Computed values

rev-vdW-DF2 predicts that a monoclinic ordered Ga0.6Al0.4Sb(100) slab [C2, no. 5] (film thickness 4.8 Å) has a CBM depth below vacuum of 4.51 eV. r²SCAN predicts that substitutional Zr on the Ti site (Zr_Ti) (15-fold site) in hexagonal Ti5Sn3 [P6_3/mcm, no. 193] (1 out of 20) has a unit-cell edge length a of 8.045 angstrom, a lattice parameter c of 5.437 angstrom, an average distance from the impurity site to the 15 nearest atoms of 3.244 angstrom and an atomic volume change ΔΩ/Ω0 of 0.843 %.